Formula & Space group & Case & Functional & Remark & Calculated VBM–CBM gap [eV] \\
\hline
Hg5Mg3S7Se & P3m1 & at the lattice parameters of Cd3Hg5S7Se & DFT (r2SCAN) & doubtful: the gap is so narrow that the bands may be crossed or inverted & 0.03 \\